Calculated properties

When TbBiCl6 (space group C2) is calculated with r2SCAN+rVV10, the volume is 30.5 Å³ per atom.
When zirconium tungstate (space group C2/c) is calculated with HSE06 with spin-orbit coupling where it matters, over all directions, the mean electron effective mass is 1.62 electron masses.
We ran r2SCAN on YGa2 (space group P6/mmm) and found that its elongation of the equilibrium shape is 1, its flatness of the equilibrium shape is 1.09, its mean surface energy of the equilibrium shape is 1.15 J/m², its formation energy of a 5 nm particle is -0.577 eV per atom and its sphericity of the equilibrium shape is 0.91.
When LiCu2PSe4 (space group I-42m) is calculated with r2SCAN+rVV10, the bulk modulus is 57 GPa.